Simulation summary

hexagonal MnMoN2 (space group P-6m2, No. 187), +2% (11-20) biaxial strain by GGA-PBEsol → electronic density of states near the Fermi level (within about 0.4 eV) 0.465 states/eV per atom, highest spin moment of any atom 2.159 μ_B, strain energy per atom 15.09 meV per atom, mean in-plane stress σ_∥ (positive = tensile) 12.72 GPa
orthorhombic MnCoPt2 (space group Pmmm, No. 47) by DFT-LDA → electronic density of states near the Fermi level (within about 0.4 eV) 1.069 states/eV per atom, highest spin moment of any atom 3.312 μ_B
VO2 (space group Pmc21), +1.5% biaxial strain in the (001) plane by GGA-PBE (remark: not the ground state) → electronic density of states near the Fermi level (within about 0.4 eV) 0.635 states/eV per atom, highest spin moment of any atom 0.684 μ_B, strain energy per atom 4.219 meV per atom, mean in-plane stress σ_∥ (positive = tensile) 4.601 GPa
tetragonal ordered Nb4NiSn0.5Si0.5 (space group P422, No. 89) by GGA-PBE → electronic density of states near the Fermi level (within about 0.4 eV) 0.860 states/eV per atom
hexagonal ordered W0.25Mo0.75N (space group P63mc, No. 186), -1% (0001) biaxial strain by GGA-PBEsol → electronic density of states near the Fermi level (within about 0.4 eV) 0.407 states/eV per atom, strain energy per atom 4.012 meV per atom, mean in-plane stress σ_∥ (positive = tensile) -6.907 GPa
orthorhombic NbHf3O8 (space group C222, No. 21), uniaxial strain ε = +1.6% along [100] by GGA-PBEsol → electronic density of states near the Fermi level (within about 0.4 eV) 0.327 states/eV per atom, strain energy per atom 1.080 meV per atom, tension-positive uniaxial stress 1.768 GPa
orthorhombic ordered Ta0.5Nb0.5WSe4 (space group Pmm2, No. 25), under biaxial strain of -3.6% in the (010) plane, other dimensions fixed by PBE+D3(BJ) → electronic density of states near the Fermi level (within about 0.4 eV) 0.421 states/eV per atom, strain energy per atom 39.99 meV per atom, mean in-plane stress σ_∥ (positive = tensile) -9.089 GPa
orthorhombic Ti3VO8 (space group Immm, No. 71) by GGA-PBE (remark: doubtful) → electronic density of states near the Fermi level (within about 0.4 eV) 0.280 states/eV per atom, degree of spin polarisation around E_F 90.41 %
trigonal Ti2SnMoS8 (space group P3m1, No. 156) by PBE+D3(BJ) → electronic density of states near the Fermi level (within about 0.4 eV) 0.307 states/eV per atom
RuFe2Pd (space group P4/mmm), at 4 GPa by r²SCAN (remark: doubtful) → electronic density of states near the Fermi level (within about 0.4 eV) 0.701 states/eV per atom, highest spin moment of any atom 3.384 μ_B
orthorhombic Pt10Zn3Sn3 (space group Amm2, No. 38) by rev-vdW-DF2 → electronic density of states near the Fermi level (within about 0.4 eV) 0.309 states/eV per atom
monoclinic Au10CdSn (space group C2, No. 5), +1.5% (001) biaxial strain by GGA-PBEsol → electronic density of states near the Fermi level (within about 0.4 eV) 0.284 states/eV per atom, strain energy per atom 3.381 meV per atom, mean in-plane stress σ_∥ (positive = tensile) 2.152 GPa
Co3PtPd8Ni4 (space group R3m), at 16 GPa by GGA-PBE → electronic density of states near the Fermi level (within about 0.4 eV) 1.251 states/eV per atom, degree of spin polarisation around E_F -51.73 %, highest spin moment of any atom 1.902 μ_B
Pt6STe5 (space group Cm) by GGA-PBEsol → electronic density of states near the Fermi level (within about 0.4 eV) 0.466 states/eV per atom
TaMn2 (space group P63/mmc), -2% biaxial strain in the (10-10) plane by GGA-PBEsol → electronic density of states near the Fermi level (within about 0.4 eV) 1.388 states/eV per atom, strain energy per atom 12.63 meV per atom, mean in-plane stress σ_∥ (positive = tensile) -8.306 GPa
monoclinic ZrMoSe2Te2 (space group Pm, No. 6) by GGA-PBE → electronic density of states near the Fermi level (within about 0.4 eV) 0.642 states/eV per atom